Q: What does r²SCAN give for a (001)-oriented surface of La2 Nb12 O37 W3 (C2/m)?
A: The work function φ is 3.0 eV.